Within N12, CdO4Sn3 [P4mm, #99] (remark: doubtful: it includes the strain energy of another functional's geometry) is found to have a ΔE_f of -1.13 eV atom⁻¹.

Within sX-LDA, VS2 [P-3m1] (on the lattice of SeS2) is found to have a largest atomic spin magnetic moment of 1.700 μ_B.

Within LAK, PtRu4V5 [P4/mmm, #123] (on the lattice of V5Ru4Co) is found to have a theoretical band-gap energy of 0.00 eV.

S2SeTeZn4 [Pm, #6] (-2.4% biaxial strain in the (001) plane) was studied in GW (G0W0 from r²SCAN), where its theoretical band-gap energy equals 1.83 eV.

Al8As7Sb [I-42m, #121] was studied in PBEsol, where its directional harmonic mean hole mass ⟨1/m_h*⟩⁻¹ equals 0.240 mₑ.

MnPtNi2 [P4/mmm] (on the lattice of MnPtPd2) was studied in r²SCAN, where its DOS within ~0.2 eV of E_F equals 0.636 states/eV per atom, its average band velocity magnitude at E_F equals 3.773 10⁵ m/s, its spin polarization P close to the Fermi level equals -56.26 %, its largest atomic spin magnetic moment equals 4.127 μ_B and its atomic orbital magnetic moment (most magnetic element) equals 0.012 μ_B.

Within LDA, RuRh4Ni5 [P3m1] (+2.25% biaxial strain in the (0001) plane) is found to have a DOS within ~0.2 eV of E_F of 1.819 states/eV per atom, a spin polarization P close to the Fermi level of -27.76 % and a largest atomic spin magnetic moment of 0.705 μ_B.

Ge4N8PbSi [I-4, #82] was studied in SCAN, where its volume per atom equals 12.0 Å3/atom.